Within MACE-MPA-0 (machine-learned potential), Co4Al3Ge (P4/mmm, tetragonal) is found to have a V/N of 11.6 Å³ per atom.
Sr2Au (I4/mmm, tetragonal) was studied in r2SCAN+SOC (remark: doubtful), where its density of states N(E) averaged over approximately E_F ± 0.2 eV equals 0.859 states/eV per atom.
Within DFT-HSE06, ZrCuSn (P63mc) (+1% biaxial strain in the (0001) plane) (remark: without LO-TO splitting) is found to have an ω_max(Γ) of 205 cm-1.
TiGaSb (P4/nmm) was studied in DFT-r2SCAN, where its a equals 3.772 angstrom, its unit-cell parameter c equals 8.119 angstrom, its density equals 6.879 g/cm3, its nearest-neighbor distance averaged over all atoms equals 2.745 angstrom and its mean separation ⟨d⟩ between titanium and its 9 closest neighbors equals 2.843 angstrom.
Ti3Ta2NbMn3Ru3 (Cmm2) was studied in DFT-HSE06, where its calculated band-gap energy equals 0.00 eV.
ZrTiGe (I4/mmm) was studied in DFT-HSE06 (remark: doubtful: it includes the strain energy of another functional's geometry), where its formation energy from the elements equals -0.80 eV per atom.
Within HSE12, AgCuZnSiSe4 (I-4, tetragonal) (-1% biaxial strain in the (100) plane) is found to have a calculated band-gap energy of 1.80 eV.
CaZnGa (P63/mmc, hexagonal) was studied in PET-OMAD-S (machine-learned potential), where its lowest optical-branch frequency at the BZ center (negative for an imaginary mode) equals 26.12 cm-1.
Within DFT (LDA), AgInCl3Br (P1, triclinic) is found to have a θ_D^el of 101.7 K.
Within DFT-HSE06, ScNbO4 (scandium niobate) (C2/m, monoclinic) (+0.8% biaxial strain in the (001) plane) is found to have a d_max from Nb to its first coordination shell of 2.296 angstrom and a lattice strain perpendicular to the (001) planes of -0.487 %.
RbInSnBr6 (P312, trigonal) was studied in MACE-MPA-0 (machine-learned potential), where its Hill shear modulus equals 3.88 GPa, its E_Hill equals 10.35 GPa, its elastic modulus C11 equals 22.06 GPa, its elastic modulus C12 equals 14.34 GPa, its elastic modulus C13 equals 7.16 GPa and its elastic modulus C33 equals 8.77 GPa.
CaGa2Al2 (P4/nmm, tetragonal) was studied in DFT-r2SCAN, where its formation energy from the elements equals -0.37 eV per atom.
Sr2Ca2Sb2S (I4/mmm, tetragonal) was studied in DFT-PBEsol, where its θ_D^el equals 269.8 K.
MoSi2-type Ti2Pd (I4/mmm, tetragonal) (-0.75% uniaxial strain along [100]) was studied in PET-OMAD-S (machine-learned potential) (remark: without LO-TO splitting), where its ω_max(Γ) equals 311 cm-1.
Within PET-MAD-S 1.6 (machine-learned potential), TiTaWCu (F-43m, cubic) is found to have a longitudinal sound velocity v_l (polycrystalline) of 4.352 km s⁻¹, a transverse elastic wave velocity in the polycrystal of 2.058 km s⁻¹ and a θ_D^el of 277.0 K.
Al2SSe2 (Cm) was studied in DD-RSH-CAM, where its calculated direct band gap equals 2.795 eV.
LiLa2NbO6 (R3, rhombohedral) was studied in HSE12s, where its calculated direct band gap equals 5.515 eV.
Within r2SCAN+D3(BJ), In3Al2P5 (Imm2, orthorhombic) is found to have a V/N of 23.2 Å³ per atom.
Within DFT-HSE06, Cs2Rb2NaAg3S4 (Fmm2, orthorhombic) is found to have a calculated direct band gap of 2.137 eV.
Sc4Se5S (Pm) was studied in DFT-r2SCAN, where its mean clamped-ion dielectric constant equals 7.561 and its orientationally averaged refractive index in the long-wavelength limit equals 2.750.
Ag2CuSbTe4 (I-42m) was studied in DFT (LDA), where its elastic modulus C33 equals 64.26 GPa, its elastic modulus C44 equals 18.97 GPa, its Hill-averaged Poisson ratio equals 0.404, its longitudinal sound velocity v_l (polycrystalline) equals 3.317 km s⁻¹, its transverse elastic wave velocity in the polycrystal equals 1.334 km s⁻¹ and its θ_D^el equals 144.6 K.
Within DFT-r2SCAN, MoVC2 (P63/mmc) is found to have a V/N of 9.8 Å³ per atom.
Within vdW-DF2, Ti5MoCN5 (P3m1, trigonal) is found to have a density of states N(E) averaged over approximately E_F ± 0.4 eV of 0.511 states/eV per atom.
Co3Cu (I4/mmm) was studied in DFT-r2SCAN, where its magnetization M equals 1.44 Bohr magnetons per atom.
Within PET-OMat-S (machine-learned potential), Ba2AgN (R3m, rhombohedral) (remark: without LO-TO splitting) is found to have an ω_max(Γ) of 316 cm-1.
Within AM05, Ba5Sb2OS (P4/mmm) is found to have a lowest optical-branch frequency at the BZ center (negative for an imaginary mode) of -92.44 cm-1.
Fe2Co3Ge (P-3m1, trigonal) (-3% uniaxial strain along [0001]) was studied in rev-vdW-DF2, where its magnetization M equals 1.63 Bohr magnetons per atom.
Within WC, Cd3HgMn2Te6 (P3m1) (remark: not the ground state) is found to have a magnetization M of 0.83 Bohr magnetons per atom.
LaRu2Si2B (P4/mmm, tetragonal) was studied in PBEsol+DMFT, where its largest screened d-shell local moment in the paramagnetic phase equals 0.034 μB, its largest instantaneous d-electron local moment equals 1.459 μB and its quasiparticle mass enhancement equals 1.062.
Pb2In2O5 (P4/mmm, tetragonal) (on the lattice of Ba2In2O5) was studied in DFT-r2SCAN, where its lowest optical-branch frequency at the BZ center (negative for an imaginary mode) equals -158.3 cm-1.
Within PET-OMat-S (machine-learned potential), Zr3NbAl2C2 (P3m1, trigonal) is found to have a V/N of 16.7 Å³ per atom.
Within r2SCAN+rVV10, PbCdS2 (Pmn21, orthorhombic) (at 1 GPa) is found to have a calculated band-gap energy of 0.52 eV.